DFT results

C2GaPV4 (space group P-6m2) by HSE06 hybrid DFT => average DOS within approximately ±0.2 eV of the Fermi level 0.328 states/eV per atom